Computed values

- single Al adatom at a B-type step on Al(111) with 50% In in the edge row, at every other site: r²SCAN+rVV10 (remark: this method missed its lab check on metal adatoms; the added element's arrangement is assumed; one such structure, met by chance) ΔE_ads relative to the free atom, after incorporation into or rearrangement of the surface -3.709 eV
- Ag substituting for Ni at the Σ5 (310)[001] symmetric tilt grain boundary in CsCl-type NiAl, 3.86 solute atoms per nm²: PBEsol + Landauer transport (remark: the same calculation in r2SCAN missed its lab check on pure metals' clean boundaries; may not be converged) Δγ_GB (specific resistance change from the clean GB) 0.125 fΩ m², specific resistance (resistance × area) 0.681 fΩ m², average probability of electron reflection 40.6 %, conductance per area from the Landauer formula 0.5971 ×10¹⁵ S/m²
- bare W(110), surface W atom (bonded to 10 W, and to O of the adsorbate; 0.1 Å above the adsorbate-free surface's top heavy atom; one of 2 alike) beside intact adsorbed hexafluoroacetylacetone (enol), coverage 0.88 per nm²: PBEsol ΔSCF on r²SCAN+rVV10 geometries (remark: its lab check passed, but had no case like this) W 4f7/2 core-electron binding energy (CEBE) from E_F on a scale anchored to one measured line 31.40 eV, W 4f7/2 CLS relative to the substrate component 0.01 eV
- elementary step ScCl3* + AlH2* → AlH2Cl* + ScCl2* on Al/Sc-terminated Al3Sc(111): rev-vdW-DF2 (remark: this method puts whole depositions too far uphill) surface reaction energy ΔE, each adsorbate in its own cell 0.98 eV
- isolated system of one neutral sodium atom and one neutral potassium atom, ΔE = E_pair − ΣE_atom, lowest electronic state identified: scalar-relativistic CCSD(T) (remark: not checked against measurements) interatomic potential energy U(r) at r = 1.5 Å 9.942 eV, interatomic potential energy U(r) at r = 1.6 Å 6.860 eV, interatomic potential energy U(r) at r = 1.8 Å 3.355 eV, interatomic potential energy U(r) at r = 2 Å 1.682 eV, interatomic potential energy U(r) at r = 2.2 Å 0.795 eV, interatomic potential energy U(r) at r = 2.4 Å 0.257 eV
- fluorine incorporated in place of oxygen in an amorphous oxide of In, Ga and Zn in the atomic ratio 1:3:6, charge -1, as a fluoride ion, with two electrons trapped near it, with F bonded to In at 2.32 Å, In at 2.34 Å, Zn at 2.40 Å, In at 2.49 Å: r²SCAN (remark: a learned potential made the glass) highest harmonic wavenumber of the defect with the host atoms frozen 301 1/cm, atoms-in-molecules (AIM) charge on that fluorine atom -0.83 e
- free-standing rutile (P42/mnm) TiO2(110) slab with 3 cation layers, pristine surface: HSE06 on r²SCAN+rVV10 geometries (remark: not checked against measurements; these methods wrongly put other TiO2 phases below rutile) excess energy over the rutile-type (P42/mnm) bulk crystal 332.8 meV per cation
- near-interfacial O vacancy in the am-Al2O3/ZnO(11-20) heterostructure, 5.5 Å into the ZnO from interface 1, total charge +1, reaction: H in the O vacancy → the vacancy + H on a nearby anion: HSE06 + transition-state theory with a kT/h prefactor (remark: one path at one site in one model; the products have a lower arrangement; not checked against measurements) base-10 logarithm of the reverse rate constant (s⁻¹) including zero-point energy at 125 °C 1.1, base-10 logarithm of the reverse rate constant (s⁻¹) including zero-point energy at 400 °C 6.2
- Al1 Ru1 in Pm-3m, freestanding nanowire (growth direction [100], diameter 0.82 nm), wire stoichiometry Al6Ru6, 12 atoms in the 1D unit cell, temperature 300 K, axial current flow: RPBE on rescaled r²SCAN geometries (remark: not checked against measurements; functionals differ widely on its moments) ballistic conductance 7.92 G₀, ballistic electrical conductance divided by cross-section area 1.12 ×10¹⁵ S/m², bulk-normalized ballistic conductance per area 0.904, electrical conductivity normalized to the bulk value for the same constant relaxation time 0.738, G↑/(G↑ + G↓) in the ballistic limit (↑ = majority spin) 54 %
- amorphous-state AlOF, reaction Al(HCOO)* + F* + HCOOH(g) → Al(HCOO)2* + HF(g) at a top Al atom (originally bonded to 4 F and 2 O), rebuilt surface structure, A_cell = 1.39 nm²: ωB97M-V//r²SCAN+rVV10 (remark: not checked against measurements; a state may be metastable; one site of one small amorphous model) reaction energy of the ligand's uptake -0.04 eV
- dried amorphous SiO2 surface exposing strained Si sites (free OH density 1.4 nm⁻²), reaction GeCl4 → GeCl3* + Cl*, surface cell area 1.45 nm², p = 10 Pa: transition-state theory on HSE06-D3(BJ)//r²SCAN+rVV10 (remark: r2SCAN+rVV10 missed its lab check on sticking probabilities; one patch of a glass that a learned potential made; the slab has a lower form; with estimated vibrations) log10[k(250 °C)/s⁻¹] for the adsorbed precursor state reacting 5.8
- vacuum-separated HfO2 (001) slab containing 6 cation planes and constructed from the non-centrosymmetric orthorhombic structure (space group Pca2_1), polar c axis, 2 O replaced by NH per 26 Å² cell on each surface, faces labeled by the as-cut polarization: LDA on r²SCAN+rVV10 geometries (remark: not checked against measurements) parent-crystal ΔE vs. bulk monoclinic (P21/c) 48.6 meV per cation
- beta-Si3N4, substitutional gold impurity at the silicon site (Au_Si), spin magnetic moments of 1 and 0 μB in charge states 0 and -1, respectively: HSE (remark: the spin is unsure) (0/-1) acceptor level above the valence band 1.25 eV, (0/-1) acceptor level below the conduction band 4.52 eV
- substitutional Cl at the O site in amorphous InGaZnO4, O site with d(O–Zn) = 1.97 Å, d(O–Ga) = 2.01 Å and d(O–In) = 2.11, 2.54 Å in the defect-free cell, ε_F at CBM, μ = ½E(Cl2) and ½E(O2): HSE (remark: a learned potential made the glass; not checked against measurements; one site in one model) formation energy at charge +1 1.59 eV
- amorphous oxide with a metal composition of In:Ga:Zn = 2:3:1, O atom (bonded to 1 In, 1 Ga and 1 Zn; 3.83 Å from the defect) at an O vacancy holding one H (charge -1; as H on metal; the missing O was bonded to 2 In, 1 Ga and 1 Zn; nearest metals In at 1.5 Å, In at 1.8 Å, In at 2.6 Å, In at 2.8 Å and Ga at 3.4 Å): LAK on r²SCAN geometries (remark: such values missed their lab check; a learned potential made the glass; metals trap two of the electrons, and in HSE06 such forms are almost never as stable as charge +1) ¹⁷O NMR quadrupolar coupling parameter C_Q -4.48 MHz
- an extra Mo atom in amorphous W50Si20N30, relaxed from the largest voids, mean over sites: RPBE on r²SCAN geometries (remark: not checked against measurements; a learned potential made the glass; the glass settled further at some sites) formation energy with μ_Mo = E(bulk Mo) 0.45 eV
- the gas-phase dissociative ionization e⁻ + GaH2(OSiMe3) → GaH(OSiMe3) + H⁺ + 2 e⁻: B2GP-PLYP-D3(BJ)//ωB97X-D3(BJ) (remark: not checked against measurements) thermochemical threshold at 0 K 16.84 eV
- zinc and vanadium co-doped AlN, hexagonal BN-like polymorph with planarity enforced, 25% and 12.5% of cation sites respectively, unstressed, disorder represented by a single Al30Zn12V6N48 quasirandom cell: HSE06 on r²SCAN+rVV10 geometries (remark: not checked against measurements) ΔE relative to wurtzite 190.5 meV per formula unit
- hydroxylated wz-ZnO(0001) (5.6 μ-OH nm⁻²), surface O atom (bonded to H and Zn, and to In of the adsorbate; donating an H bond to O; 0.5 Å above the adsorbate-free surface's top heavy atom) beside the adsorbed product of the step O-H* + InMe3 → O-InMe2* + CH4, adsorption density 0.92 nm⁻²: PBEsol ΔSCF on r²SCAN+rVV10 geometries (remark: its lab check passed, but had no case like this; the slab has an unscreened polarization field; the slab's own field lowers the top's lines by roughly 0.2 eV against the substrate's; the product may have lower forms) O 1s XPS peak position on a binding-energy scale zeroed at the adsorbate-free surface's vacuum level and calibrated with one measured line 534.12 eV, O 1s CLS relative to the substrate component 0.60 eV
- Ba3 Sn5 in Cmcm, at the r2SCAN equilibrium geometry, lattice constants ordered b < a < c: r²SCAN + spin-orbit coupling product of bulk resistivity and electron mean free path for current along a, with constant mean free path 51.0 ×10⁻¹⁶ Ω m², product of bulk resistivity and electron mean free path for current along b, with constant mean free path 38.9 ×10⁻¹⁶ Ω m², (ρ₀λ)_c, constant mean free path 39.4 ×10⁻¹⁶ Ω m², resistivity-mean free path product ρλ in the constant-λ approximation (from the orientationally averaged conductivity) 42.4 ×10⁻¹⁶ Ω m²
- amorphous In-Ga-Zn oxide (In:Ga:Zn = 3:1:2), O atom (bonded to 2 Ga and 2 Zn; 3.07 Å from the defect) at an O vacancy (charge 0; the missing O was bonded to 2 In and 1 Ga; nearest metals In at 1.7 Å, In at 2.3 Å, Ga at 2.4 Å, Ga at 3.1 Å and Zn at 3.5 Å): r²SCAN (remark: such values missed their lab check; a learned potential made the glass; it may ionize in a larger cell) ¹⁷O NMR quadrupolar coupling parameter C_Q -3.14 MHz, EFG asymmetry parameter η 0.65
- Rh in Fm-3m, shear plane (111), shear direction [11-2], constant isotropic confining pressure 8 GPa, all other stresses relaxed, stress and strain zeroed after pressurization: r²SCAN true shear stress at a shear strain of 17.5% 13.3 GPa
- the gas-phase reaction Y(tBu)3 → YH(tBu)2 + Me2C=CH2: PBE0-D3(BJ) (remark: not checked against measurements; the saddle lies below the separated products) H_TS − H_reactants at 298 K, single step 52.0 kJ/mol, ΔS‡ (298 K, 1 bar), one step -7 J/(mol K)
- yttrium-doped Hf0.5Zr0.5O2, monoclinic P21/c polymorph, 6.25% cation-site substitution, 1.56% of O sites vacant as compensation, on a (111) polar-phase template at +2% epitaxial strain, in its own energetically favored orientation, one Hf15Zr15Y2O63 quasirandom configuration: r²SCAN+rVV10 (remark: not checked against measurements) ΔE vs. polar Pca21 film 1.2 meV per formula unit